DFT results

TiNb4Mo5 (P4/mmm) by HSE06 hybrid DFT -> theoretical bandgap 0.00 eV
BaSrPt2Al12 (I4/mmm, No. 139) by WC -> electronic density of states near the Fermi level (within about 0.4 eV) 0.283 states/eV per atom
Al2BN3 (Amm2) by r2SCAN+rVV10 -> mean atomic volume 11.0 Å^3/atom
V7Si(100) slab (I4/mmm, No. 139), 6.3-Å-thick slab by HSE06 hybrid DFT (remark: doubtful: it includes the strain energy of another functional's geometry) -> surface energy 2.78 J/m2
PdAl (P213), Fe substituting for Al, 1 in 16 by HSEsol -> electronic density of states near the Fermi level (within about 0.4 eV) 0.232 states/eV per atom, spin polarization near the Fermi level 10.11 %, total spin magnetic moment of the cell 4.116 μ_B, largest local spin magnetic moment μ_spin 3.743 μ_B
Sr2Ir5Ge4 (Fmmm, No. 69), V(Ir)[0] defect (site 2 of 3), periodic cell with 33 atoms by HSE06 hybrid DFT -> electronic density of states near the Fermi level (within about 0.4 eV) 0.313 states/eV per atom
CdHg2SeTe2(100) slab (Cmc2_1, No. 36), 20.2-Å-thick slab by DFT-LDA -> ionisation energy 5.26 eV
HfS2Br2 (C2/m, No. 12), sheet, 2-layer stack by HSE06+D3 -> conduction band minimum below the vacuum level 4.01 eV
SrTcO3 (C2/m), (100) surface, 12.2 Å film by DFT (PBEsol) -> conduction band minimum below the vacuum level 3.12 eV
Cu4Sb4SeS3Te4 (Pm, No. 6) by MACE-MPA-0+D3(BJ) (machine-learned potential) -> mean atomic volume 24.1 Å^3/atom
La2Ir3PtSn4 (P-4m2, No. 115) by rev-vdW-DF2 -> electronic density of states near the Fermi level (within about 0.4 eV) 0.664 states/eV per atom
Hf3ZrN2 (P-3m1, No. 164), Zr(i)[0] defect, periodic cell with 36 atoms by SG4 -> electronic density of states near the Fermi level (within about 0.4 eV) 0.582 states/eV per atom